beta-oxygen [R-3m], under biaxial strain of +1% in the (0001) plane
functional: HSE06+D3
density: 1.372 g/cm³
observed: unstrained O2 (β, R-3m): density 1.495 g/cm³ (crystallographic)

strontium copper nickel phosphide (SrCuNiP2) [C2]
functional: r²SCAN
density: 5.688 g/cm³
mean distance to the nearest neighbour: 2.476 Å
lattice constant a: 5.727 Å
lattice constant b: 17.19 Å
lattice constant c: 5.618 Å
β of the conventional cell: 120.6 °

cadmium indate (CdIn2O4) [R3m]
functional: HSE06
density: 6.958 g/cm³
mean distance to the nearest neighbour: 2.156 Å
lattice constant a: 6.502 Å
lattice constant c: 63.53 Å
mean distance from the In site to its first shell of neighbours: 2.176 Å
observed: CdIn2O4 (spinel, Fd-3m): density 6.92 g/cm³ (powder)

Ca-Ni-Ag-Bi compound Ca2Ni4AgBi3 [P-4m2]
functional: r²SCAN
density: 8.493 g/cm³
mean distance to the nearest neighbour: 2.719 Å
lattice constant a: 4.473 Å
lattice constant c: 10.26 Å
mean distance from the Bi site to its first shell of neighbours: 2.585 Å

La5N4As [Immm]
functional: r²SCAN
density: 6.572 g/cm³
mean distance to the nearest neighbour: 2.589 Å
lattice constant a: 3.814 Å
lattice constant b: 5.641 Å
lattice constant c: 19.39 Å
mean distance from the N site to its 6 nearest neighbours: 2.716 Å

ordered Zr0.875Ti0.125Si [Cm]
functional: r²SCAN
density: 5.455 g/cm³
mean distance to the nearest neighbour: 2.578 Å
lattice constant a: 10.56 Å
lattice constant b: 7.549 Å
lattice constant c: 6.955 Å
β of the conventional cell: 90.23 °

TaMoSi3C5 [R3m]
functional: PBEsol
density: 6.056 g/cm³
mean distance to the nearest neighbour: 1.926 Å
lattice constant a: 3.134 Å
lattice constant c: 40.74 Å
mean distance from the Ta site to its 4 nearest neighbours: 2.067 Å

Mg-Pt-Pd-In compound Mg4Pt2PdIn [R-3m]
functional: r²SCAN
density: 8.756 g/cm³
mean distance to the nearest neighbour: 2.712 Å
lattice constant a: 4.552 Å
lattice constant c: 22.47 Å
mean distance from the In site to its 8 nearest neighbours: 2.874 Å

Ru2RhNi2Co5 [R-3m]
functional: r²SCAN
density: 9.732 g/cm³
mean distance to the nearest neighbour: 2.451 Å
lattice constant a: 4.109 Å
lattice constant c: 25.11 Å
mean distance from the Co site to its first shell of neighbours: 2.665 Å

ordered Hf1.5Ti1.5Ni2Zn [I4/mmm], I4/mmm configuration, 78% heteroatomic pairs
functional: r²SCAN
density: 9.506 g/cm³
mean distance to the nearest neighbour: 2.660 Å
lattice constant a: 4.364 Å
lattice constant c: 19.17 Å

W-Rh compound W5Rh [P4/mmm]
functional: r²SCAN
density: 18.07 g/cm³
mean distance to the nearest neighbour: 2.716 Å
lattice constant a: 3.175 Å
lattice constant c: 9.319 Å
mean distance from the W site to its first shell of neighbours: 2.849 Å

InGa4AlSb6 [Pmm2]
functional: HSE06
density: 5.314 g/cm³
mean distance to the nearest neighbour: 2.679 Å
lattice constant a: 4.392 Å
lattice constant b: 4.395 Å
lattice constant c: 18.64 Å
mean distance from the Sb site to its 4 nearest neighbours: 2.691 Å

ordered In0.25Ga0.75Sb0.25As0.75 [P3m1]
functional: r²SCAN
density: 5.410 g/cm³
mean distance to the nearest neighbour: 2.498 Å
lattice constant a: 4.158 Å
lattice constant c: 13.74 Å
mean distance from the Sb site to its 4 nearest neighbours: 2.651 Å

BaSrCrNbO6 [F-43m], magnetic moments reversed on every other (001) plane
functional: r²SCAN
density: 6.101 g/cm³
mean distance to the nearest neighbour: 2.157 Å

copper zinc hafnium sulfide (Cu2ZnHfS4) [P-42m]
functional: r²SCAN
density: 5.268 g/cm³
mean distance to the nearest neighbour: 2.323 Å
lattice constant a: 5.442 Å
lattice constant c: 5.314 Å
mean distance from the Hf site to its 4 nearest neighbours: 2.406 Å

Ga5Al3N8 [Amm2]
functional: r²SCAN
density: 5.091 g/cm³
mean distance to the nearest neighbour: 1.914 Å
lattice constant a: 3.151 Å
lattice constant b: 12.60 Å
lattice constant c: 8.898 Å
mean distance from the N site to its 4 nearest neighbours: 1.929 Å